ωB97M-V//ωB97X-D3(BJ) predicts that gaseous Ru(CNMe) (name: (methyl isocyanide)ruthenium) (remark: not checked against measurements; unsure, as CCSD(T) disagrees) has an AEA of 0.65 eV.

PBE0-D3(BJ)//ωB97X-D3(BJ) predicts that gaseous c-C5F10 (name: decafluorocyclopentane) (remark: this method's mean absolute error is over its lab check's limit) has an AEA of 0.81 eV.